[LAK] rock-salt ZrN [Fm-3m]: calculated band gap = 0.00 eV [expt.: band gap = 0 eV (NaCl type, a metal, no gap)]
[r2SCAN+SOC] hafnium molybdenum carbide Hf₃MoC₄ [I4/mmm]: calculated band gap = 0.00 eV
[WC] Sn₂ZrS₄Te₂ [P3̄m1]: calculated band gap = 0.00 eV
[HSE06] NiAl₂ intermetallic [Fm3̄m]: calculated band gap = 0.00 eV